DFT results

Calculations on the point defect B_N (next to 6 Nb) in tantalum niobium nitride TaNb3N4 (P-6m2) (1/16 substitution) with PET-OMat-S (machine-learned potential) yield a ΔE_sub of 2.47 eV.